Computed values

Calculations on KLa2CuTeS3 (space group Cmcm) with r2SCAN meta-GGA yield an enthalpy of formation of -1.82 eV per atom.
With r²SCANh, we obtain for rhombohedral lithium hexafluoroferrate (Li3FeF6) (space group R3, #146) a magnetic moment per atom of 0.00 Bohr magnetons per atom.